{"formula": "InPS3Se", "sg": "P1", "xc": "N12", "remark": "without LO-TO splitting", "highest Γ-point phonon frequency [cm-1]": 544}
{"formula": "CdZn3Se3Te", "sg": "P3m1", "xc": "PET-OMat-S (machine-learned potential)", "remark": "without LO-TO splitting", "highest Γ-point phonon frequency [cm-1]": 211}